Calculated properties

SnGaZnSb3 (space group C222_1) by r²SCAN+rVV10 -> shear modulus 29 GPa, Young's modulus (Y) 74 GPa
(001)-oriented monoclinic YO2H surface by HSE06, as a correction to r²SCAN+rVV10 -> ionization potential from the HSE06 hybrid functional 5.55 eV, HSE06 electron affinity of the most stable surface -0.27 eV
cuprite (Cu2O) by HSE06 -> enthalpy of formation -0.49 eV per atom [experiment: formation enthalpy = -166.7 kJ/mol (cubic, 298 K)]
(001)-oriented VCuLiO4 surface (space group Imma) by r2SCAN -> ionization potential 6.72 eV
Co7Fe (space group P-6m2) by r2SCAN -> weighted surface energy of the Wulff shape 2.29 J m-2, flatness of the equilibrium crystal shape 1, degree of elongation of the equilibrium particle shape 1.04, Wadell sphericity of the Wulff polyhedron 0.96, nanoparticle formation energy (size 5 nm) 0.241 eV per atom
V3Ti3C (space group Fd-3m) by r2SCAN -> crystal density 5.33 g/cc, energy relative to the most stable decomposition products 115 meV/atom, cohesive energy 5.32 eV per atom, density of states at the Fermi level 0.98 per eV per atom
CdLiBO3 (space group P-1) by r²SCAN+rVV10 -> theoretical bandgap 3.10 eV
(001)-oriented Zr5BN4 surface (space group I4/m) by r2SCAN -> electron work function 2.63 eV